Calculated properties

| crystal | symmetry | system | method | remark | result | experiment |
|---|---|---|---|---|---|---|
| Hf2Nb2CN2 | Imm2, no. 44 | - | DFT-PBEsol | - | average DOS within approximately ±0.4 eV of the Fermi level 0.414 states/eV per atom | - |
| ZrSSe | P63mc, no. 186 | neutral vacancy on the Se sublattice, supercell size: 24 atoms | r2SCAN+D3(BJ) | - | mean outward relaxation of the nearest neighbours around the defect 0.065 Å; maximum change in position of a host atom 0.067 Å | - |
| Mg2Y | I41/amd | Ta substituting for Y, 1 in 8 | DFT-r2SCAN | - | average DOS within approximately ±0.4 eV of the Fermi level 0.850 states/eV per atom | - |
| CuSeO4 | Pnma, no. 62 | N substitutional on O (1-fold site), substituted fraction x = 1/32 | DFT-PBEsol | - | a-axis length 8.885 Å; b 6.630 Å; unit cell dimension c 4.962 Å; mean dopant–nearest-neighbour distance 1.780 Å; atomic volume change ΔΩ/Ω0 -0.843 % | - |
| Mg3Y3Pt2Al | P-62m | (10-10) surface, 19.3 Å film | rVV10 | - | workfunction 3.46 eV | - |
| SnGe11 | P-4m2, no. 115 | neutral vacancy on the Ge sublattice (site 1 of 6), supercell size: 24 atoms | BEEF-vdW | - | computed electronic gap between occupied and empty levels 0.000 eV | - |
| RbHS | R3m, no. 160 | (11-20)-oriented surface, 10.3 Å thick | DFT-HSE06 | - | computed lowest direct bandgap 3.916 eV | - |
| Sr2NbO4 | I4/mmm, no. 139 | (100)-oriented surface, 6.0 Å thick | MACE-MPA-0 (machine-learned potential) | - | surface formation energy 0.76 J m⁻² | - |
| Cr2RhN | R3m, no. 160 | (11-20)-oriented surface, 4.0 Å thick | DFT-r2SCAN | - | surface formation energy 2.61 J m⁻² | - |
| hexagonal MgB2 | - | Mo substitutional on Mg, substituted fraction x = 1/8 | DFT-HSE06 | - | average DOS within approximately ±0.4 eV of the Fermi level 0.253 states/eV per atom | - |
| Mg4ScZn5 | P4/mmm | (110) surface, 9.2 Å film | MS-PBEl | doubtful: the cells may differ in a second way, such as a distortion that only some of them made, so their differences needn't come from the stated change | average DOS within approximately ±0.2 eV of the Fermi level 0.446 states/eV per atom | - |
| SrGaAlSe4 | P4/nbm, no. 125 | (100)-oriented surface, 3.8 Å thick | DFT-HSE06 | - | mean nearest-neighbor separation 2.518 Å; vertical distance between the film's topmost and bottommost nuclei 2.425 Å; closest atom–atom distance 2.403 Å | - |
| BaIr2As2 | I4/mmm, no. 139 | - | HISS+SOC | - | computed VBM–CBM gap 0.00 eV | - |
| FeCo3Ni2 | C2/m, no. 12 | - | MEAM (force field) | - | lowest q = 0 optical phonon frequency ν_opt (minus sign if imaginary) 120.7 cm-1 | - |
| CaWO4 | I41/a, no. 88 | - | DFT-PBEsol | - | bulk modulus B 81 GPa | bulk modulus 78 GPa |
| AuAg2GeSe4 | I-4, no. 82 | Sb substitutional on Ag (site 2 of 2), substituted fraction x = 1/8 | AM05 | doubtful: it includes the strain energy of another functional's geometry | substitution energy E_sub -0.40 eV | - |